Computed values

NiRh₂S₄ (No. 227) / HSE06 / calculated direct band gap 0.66 eV
Sr3Cu2RhO9 (P-3m1) / HSE06 / calculated direct band gap 1.11 eV
tetrarooseveltite (BiAsO₄) / HSE06 / calculated direct band gap 4.55 eV / bandgap calculated with spin–orbit coupling (SOC) 3.84 eV / calculated minimum direct band gap with spin-orbit coupling 3.98 eV
C₁₁H₁₁F₃N₂O₄S (No. 2) / r²SCAN+rVV10 / calculated direct band gap 3.13 eV